Calculated properties

Crystal  Space group  Case  Functional  Remark  Formation energy [eV]
InAlPSb  Cm  neutral P vacancy (site 1 of 4), 32-atom cell, from the pure elements  MACE-MPA-0+D3(BJ) (machine-learned potential)  -  1.60
BaPt2Al2  P4/nmm  neutral Al-on-Pt antisite (5-fold site), 30-atom cell, from the pure elements  hybrid DFT (HSE06)  doubtful: it includes the strain energy of another functional's geometry  2.08
YWO<sub>4</sub>  C2/c  V<sub>W</sub><sup>0</sup>, 24-atom cell, from the pure elements  BLYP  doubtful: it includes the strain energy of another functional's geometry  5.02
Pd<sub>9</sub>CuIn<sub>2</sub>  P4/mmm  V<sub>In</sub><sup>0</sup>, 24-atom cell, from the pure elements  DFT (r2SCAN)  -  3.31
Ti<sub>9</sub>ZnIn<sub>2</sub>  P4/mmm  V<sub>Ti</sub><sup>0</sup> (site 2 of 4), 24-atom cell, from the pure elements  PET-OMAD-S (machine-learned potential)  -  1.76
HfPdZn<sub>4</sub>  P4/mmm  V<sub>Zn</sub><sup>0</sup> (13-fold site), 24-atom cell, from the pure elements  DFT (PBEsol)  -  1.37
Fr<sub>2</sub>KCdF<sub>6</sub>  I4/m  V<sub>F</sub><sup>0</sup> (site 1 of 2), 30-atom cell, from the pure elements  r2SCAN+SOC  doubtful: it includes the strain energy of another functional's geometry  0.72
Sn<sub>2</sub>TeSe<sub>6</sub>  -  Se<sub>Sn</sub><sup>0</sup> in a sheet, 27-atom cell, from the pure elements  DFT (PBEsol)  -  1.56
In<sub>2</sub>Ga<sub>3</sub>AlSb<sub>6</sub>  Pm  V<sub>Ga</sub><sup>0</sup> (site 2 of 3), 24-atom cell, from the pure elements  AM05  doubtful: it includes the strain energy of another functional's geometry  2.15
Cd<sub>2</sub>Zn<sub>4</sub>S<sub>5</sub>Se  Cm  Se<sub>S</sub><sup>0</sup> (site 4 of 5), 36-atom cell, from the pure elements  DFT (PBEsol)  -  0.23
Sr<sub>2</sub>Pd<sub>4</sub>SnSb<sub>3</sub>  P-4m2  O<sub>i</sub><sup>0</sup>, 30-atom cell, from the pure elements  DFT (r2SCAN)  doubtful: a label or description may not fit the structure that was computed  -2.16
In<sub>2</sub>GaAlAs<sub>4</sub>  R3m  V<sub>As</sub><sup>0</sup> (next to 3 Al and 1 Ga), 32-atom cell, from the pure elements  DFT (PBEsol)  -  3.46
CaYAgCu  F-43m  neutral Ca vacancy, 32-atom cell, from the pure elements  PET-OMat-S (machine-learned potential)  -  2.00
AuAg<sub>3</sub>  I4/mmm  V<sub>Ag</sub><sup>0</sup> (site 1 of 2), 32-atom cell, Au-rich  hybrid DFT (HSE06)  doubtful: it includes the strain energy of another functional's geometry  0.82
Ga<sub>7</sub>AlSe<sub>6</sub>S<sub>2</sub>  P3m1  V<sub>Ga</sub><sup>0</sup> (site 4 of 7), 48-atom cell, from the pure elements  PET-OMAD-S+D3(BJ) (machine-learned potential)  -  2.44
MoPt<sub>3</sub>  P4/mmm  V<sub>Pt</sub><sup>0</sup> (next to 12 Pt), 36-atom cell, Mo-rich  hybrid DFT (HSE06)  doubtful: it includes the strain energy of another functional's geometry  1.44